| Crystal | Space group | Case | Functional | Result |
|---|---|---|---|---|
| aluminum arsenide | F-43m, cubic | Al-site Si in the core of the 90° Al-core Shockley partial, Burgers vector 1/6⟨112⟩, line along ⟨110⟩, glide plane (111), core structure: glide set, with the double-period reconstruction, one defect per 16.1 Å of line | r²SCAN | distance between silicon and its closest atom in the bulk, charge +1 2.39 Å; Lowdin charge of Si, bulk defect in charge state +1 0.41 e |
| gallium phosphide | F-43m, cubic | Si_Ga at the P core of the perfect 60° dislocation, Burgers vector 1/2⟨110⟩, line along ⟨110⟩, glide plane (111), core structure: glide set, with a 5/7 ring and a single period, one defect per 15.4 Å of line | r²SCAN | dNN(Si) at the dislocation core, q = +1 2.22 Å; Löwdin charge on Si at the dislocation core in charge state +1 0.46 e; distance of the lowest-energy site from the dislocation core centre, charge state +1 2.9 Å; ΔV/V (Voronoi) of its most favorable site in the clean core (q = +1) -6.5 % |
| gallium antimonide | F-43m, cubic | substitutional Si on the Sb site at the Ga-core 30° Shockley partial, Burgers vector 1/6⟨112⟩, line along ⟨110⟩, glide plane (111), core structure: glide set, with its core atoms paired along the line, one defect per 17.3 Å of line | r²SCAN | dNN(Si) at the dislocation core, q = -1 2.38 Å; Löwdin charge on Si at the dislocation core in charge state -1 -0.01 e; distance of the lowest-energy site from the dislocation core centre, charge state -1 6.8 Å; ΔV/V (Voronoi) of its most favorable site in the clean core (q = -1) -2.5 % |